Calculated properties

[ωB97M-V//ωB97X-D3(BJ)] gas-phase dissociative electron attachment e⁻ + CF3CH=CHF → CF3⁻ + CHF=CH, parent molecule: (E)-1,3,3,3-tetrafluoropropene (remark: not checked against measurements): reaction threshold energy from thermochemistry at 0 K = 3.01 eV
[optB88-vdW//rev-vdW-DF2] surface reaction MoI2* + H* → MoI* + HI* on the Si-terminated Mo3Si(110) surface (remark: this method puts whole depositions too far uphill): ΔE of reaction with adsorbates at infinite separation = 1.39 eV
[HSE06-D3//r2SCAN+rVV10] SiH4 on fluorinated monoclinic ZrO2(-111) with 18.0 F/nm², associative (non-dissociative) adsorption at 0.75 nm⁻² (remark: not checked against measurements; the surface is metastable, as it has a lower form): adsorption energy (negative if bound) = -0.38 eV
[LAK on r2SCAN geometries] amorphous Ga2O3, O atom (bonded to 3 Ga; 3.35 Å from the defect) at interstitial H (charge -1; as a hydroxyl; nearest metals Ga at 2.2 Å, Ga at 2.7 Å, Ga at 3.0 Å, Ga at 3.2 Å and Ga at 3.3 Å) (remark: such values missed their lab check; a learned potential made the glass; metals trap two of the electrons, and in HSE06 such forms are almost never as stable as charge +1; includes a lasting rearrangement of the glass): nuclear quadrupole coupling constant C_Q of ¹⁷O = 4.28 MHz
[RPBE//rev-vdW-DF2] HCO* → CO* + H* on the Sc/Si-terminated ScSi(010) surface (lattice constants c < a < b) (remark: not checked against measurements; the program warned about an electronic state): ΔE of reaction with adsorbates at infinite separation = -0.11 eV
[r2SCAN+rVV10] substrate-free Hf0.5Zr0.5O2 film with a thickness of 5 cation layers, cut parallel to the (111) plane of the polar Pca21 crystal, peroxide-forming O adatoms at a coverage of 1 per 45 Å² on each side, polar axis along [001], Hf and Zr on alternating planes (remark: not checked against measurements): out-of-plane distance between metal-ion layers 1 and 2, numbered from the positively poled face = 2.989 Å, out-of-plane distance between metal-ion layers 2 and 3, numbered from the positively poled face = 2.963 Å, out-of-plane distance between metal-ion layers 3 and 4, numbered from the positively poled face = 2.962 Å, out-of-plane distance between metal-ion layers 4 and 5, numbered from the positively poled face = 2.973 Å
[DFT (r2SCAN)] Na3AgIn2 (Fd-3m), r2SCAN structure: ρ₀ × λ, isotropic constant electron mean free path = 33.3 ×10⁻¹⁶ Ω m²
[r2SCAN with a full core hole] amorphous InGaZnO4 of low density (5.53 g/cm³), O atom (neighbours Ga at 1.85 Å (which has 4 O), Zn at 1.92 Å (4 O), In at 2.14 Å (5 O), Zn at 2.42 Å (3 O); 2.54 Å from the defect) at an O vacancy (charge 0; the missing O was bonded to 1 Ga and 2 Zn; nearest metals Zn at 1.7 Å, Ga at 1.9 Å, Zn at 2.5 Å, Zn at 3.3 Å and Ga at 3.8 Å) (remark: such values missed their lab check; a learned potential made the glass; it may ionize in a larger cell): E_onset(with defect) − E_onset(without defect) for the same atom's O K-edge absorption = -0.05 eV, shift in the center of gravity of the O K-edge absorption relative to the same atom without the defect = -0.06 eV
[LAK + Boltzmann transport with a constant mean free path] SrHgPb (P63mc), r2SCAN structure (remark: the same calculation in r2SCAN missed its lab check): single-band carrier concentration at 295 K from the absolute value of the mean RH = 0.0718 ×10²² cm⁻³, Hall mobility per nm of mean free path at 295 K = 8.07 cm2/V·s
[rev-vdW-DF2] solid Zn(C14H24N)(Et) (C14H24N has SMILES Cc1c(C)c(C)[c-](CCCN(C)C)c1C), molecular crystal, space group Pna21, 4 formula units per primitive cell: average Zn–C bond length = 2.137 Å, average Zn–N bond length = 2.213 Å, nearest C–H distance between neighboring molecules = 2.58 Å, smallest intermolecular H–H separation = 2.15 Å, smallest intermolecular C–C separation = 3.50 Å
[HISS] 4H-SiC (P63mc), interstitial H, net spin 1 μB at charge 0 and 0 μB at charge -1, in a metastable form at charge -1 (remark: one charge is never the lowest (negative U); this method missed its lab check): (0/-1) defect level above the top of the valence band = 1.51 eV, (0/-1) defect level below the bottom of the conduction band = 2.17 eV
[ωB97M-V/SMD//B3LYP-D4] intermediate in the aqueous cleavage of the Si-O bond of Si(OSiH3)2(CH3)-OSiH3 (a cluster model of a low-k organosilicate) by NH2OH (by its O), 3 further explicit waters, etchant at 1 mol/L, associative path; at this point: adduct: Si-O Wiberg bond order (bond to the leaving group) = 0.65, IAO-derived charge of the silicon center = 1.75 e, q_IAO(leaving O) = -0.99 e
[DFT (PBEsol)] Si(110) covered with hydrogen except at the reacting site, band of the bend of SiH bonded to three Si (4 modes per cell) at the reacting site after the step SbH3(g) → SbH2* + H* (at two bonded surface atoms (bare Si and bare Si)), supercell cross-section 1.3 nm² (remark: not checked against measurements; the product may have lower forms): integrated IR absorption intensity per cell, polarised along the surface normal = 1.5 km/mol
[ωB97M-V/SMD//B3LYP-D4] the fourth intermediate in the aqueous oxidation of the In-P bond of In(OH)2(H2O)-PH2 (a cluster model of InP) by H2O2, 3 further explicit waters, etchant at 1 mol/L, multistep oxidation; at this point: with the bond whole and a new group other than water on the metal after the oxidant has split: In-P Wiberg bond order (bond to the leaving group) = 0.69, IAO-derived charge of the indium center = 1.38 e, q_IAO(leaving P) = 0.86 e
[DFT (r2SCAN)] (21-31) twin grain boundary in WC-structured WC (remark: not checked against measurements): work of decohesion to relaxed, pristine free surfaces = 4.94 J/m², perfect-crystal cleavage energy for the planes of the boundary = 8.64 J/m²
[HSE06 ΔSCF on r2SCAN geometries] CuAu-I ordered In0.5Ga0.5As, C at the As position adjacent to C at the As position, In and Ga in alternate (001) planes (the real alloy is mostly random), charge +2, atom: C with 1 C at 1.26 Å and 1 Ga at 2.09 Å, part of the defect (remark: such values missed their lab check; one k-point can split like atoms by about 0.3 eV): C 1s core-level binding energy shift relative to substitutional C on the As site in charge state -1 = 1.64 eV
[rev-vdW-DF2] overlayer of CH3 species on the ZrSi2(021) slab terminated by Si atoms (bulk axes c < a < b), cell cross-section 0.92 nm^2 (remark: not checked against measurements): ΔE_ads per adsorbate (mean, 1.1 nm^-2, negative = exothermic) = -2.82 eV, ΔE_ads per adsorbate (mean, 2.2 nm^-2, negative = exothermic) = -2.77 eV, ΔE_ads per adsorbate (mean, 3.3 nm^-2, negative = exothermic) = -2.69 eV, ΔE_ads per adsorbate (mean, 5.5 nm^-2, negative = exothermic) = -2.48 eV, ΔE_ads per adsorbate (mean, 6.6 nm^-2, negative = exothermic) = -2.40 eV, ΔE_ads per adsorbate (mean, 7.6 nm^-2, negative = exothermic) = -2.25 eV
[dielectric-dependent range-separated hybrid r2SCAN] an adatom of H on the S face on free-standing monolayer MoSSe (Janus 2H) (remark: such values missed their lab check): (+1/0) defect level above the top of the valence band = 1.59 eV, (+1/0) defect level below the bottom of the conduction band = 1.00 eV, Fermi-level position of the +1/0 charge-state transition, with the vacuum level as zero = -4.74 eV, (0/-1) defect level above the top of the valence band = 2.33 eV, (0/-1) defect level below the bottom of the conduction band = 0.26 eV, Fermi-level position of the 0/-1 charge-state transition, with the vacuum level as zero = -4.01 eV
[DFT (LDA)] Lu-substituted polar orthorhombic ZrO2 with Lu on 18.8% of cation sites and 4.69% of the O sites vacant to compensate it, zero pressure, one Zr26Lu6O61 SQS (remark: not checked against measurements; the polar phase is strongly distorted): theoretical energy band gap (counting any defect levels) = 3.56 eV
[ωB97M-V//ωB97X-D3(BJ)] gaseous ZrCl(OMe)2⁻, anion of: chlorodimethoxozirconium: ground-state spin multiplicity (2S + 1) = 1
[hybrid DFT (HSE06)] 2H-molybdenum(IV) sulfide (#194), Pd interstitial (remark: a lower state may be missing; a further charge may be stable; this method missed its lab check): sole stable charge state = 0.00 e
[r2SCAN+rVV10] Pca2_1 Hf0.5Zr0.5O2:(La,Ti) with 12.5% La and 6.25% Ti on the cation sublattice and 3.12% charge-compensating V_O on the O sublattice, fully relaxed at zero stress, one Hf13Zr13La4Ti2O62 special quasirandom structure, uniform switching path that exchanges the polar and spacer layers (remark: includes an atom's hop to another site): V‡ per cation site = 34.56 Å3, theoretical energy band gap (at the transition state) = 3.15 eV
[B2GP-PLYP-D3(BJ)//ωB97X-D3(BJ)] dissociative attachment of a free electron to P2H4 (gas phase, products PH2PH⁻ and H), parent molecule: diphosphane (remark: not checked against measurements): reaction threshold energy from thermochemistry at 0 K = 1.76 eV
[r2SCAN+rVV10] HCl adsorbed on hydroxylated hexagonal La2O3(0001), with 10.0 OH per nm², coverage 0.83 per nm², reacted: split into Cl (on La) and H (on O), 1 Cl-H bond opened (remark: not checked against measurements; one of several forms of this termination; the surface is metastable, as it has a lower form; other products may be lower): energy change on reactive adsorption of the gas-phase molecule (negative if exothermic) = -2.22 eV